Computed values

## Be4MgSe4Te [Imm2]
mBEEF results
hole effective mass m_h* harmonically averaged over directions: 0.499 mₑ